monoclinic K2Te5 in C2/m, #12, Sb_Te (4-fold site), 1 in 20; SevenNet-0+D3(BJ) (machine-learned potential) (remark: doubtful: it relaxed to a cell whose proportions differ from the given one's by over 8%); substitution energy: 0.26 eV
triclinic Ga4Au7Y3 in P-1, #2, V_Y^{0} (site 1 of 2), 28-atom cell, from the pure elements; MS0 (remark: doubtful: it includes the strain energy of another functional's geometry); defect formation energy: 3.26 eV
orthorhombic AlGaSb2 in C222, #21, Ga_i^{0}, 24-atom cell; SOGGA11; calculated widest gap near the Fermi level: 0.370 eV; calculated gap between filled and empty levels: 0.000 eV
WMo4Se10 in Cm, sheet, 1 layer; r2SCAN+D3(BJ); mean electron mass: 0.48 m_e